At the PET-OMAD-S (machine-learned potential) level, AlC$_6$Si$_5$Zr$_{12}$ (P$\bar{6}$2m, #189) shows a ΔE$_f$ of -0.8 eV per atom.